Computed values

Crystal & Case & Functional & Remark & Result \\
\hline
Cl at an interstitial site in a-InGaZnO$_4$ & at a site where it rests at charge -1 as a chloride ion, with Cl bonded to Zn at 2.35 Å, Ga at 2.58 Å, In at 2.93 Å, In at 2.98 Å, Fermi level at the conduction band minimum, against ½Cl2 & HSE06 (relaxed in HSE06) & a learned potential made the glass; not checked against measurements; one site in one model & formation energy in charge state -1 -0.32 eV \\
Gd-doped rocksalt Al$_{0.67}$Sc$_{0.33}$N with 4.17% of the cation sites substituted & stress-free, one quasi-random Al30Sc16Gd2N48 cell & r²SCAN+rVV10 & - & effective coordination number of N 5.7; mean bond length at N sites 2.115 Å \\